With r²SCAN, we obtain for Nb2ZrY2B10 (P6mm) a bulk modulus of 228 GPa. With r2SCAN, of the electrons alone, at long wavelengths, we obtain for LiF (Fm-3m) a birefringence of 0.000 and a refractive index of 1.412. In experiments on it, the refractive index is 1.36 (at 3500 nm). Calculations on CsSr2I5 (P21/c) with HSE yield a theoretical least direct gap of 4.72 eV, a theoretical band gap with spin-orbit coupling of 4.42 eV, a density of 4.51 g/cm³ and an energy above competing phases of 12 meV/atom. Calculations on BeCuO2 (P4_2/mmc) (temperature: 300) with Boltzmann equation in the hybrid HSE06 yield a mean width of the phonons, as a share of their frequency, at 300 K by the Boltzmann equation in HSE06 of 0.47 % and a share of the lattice thermal conductivity that is tunnelling between modes at 300 K by the Boltzmann equation in HSE06 of 0.48 %.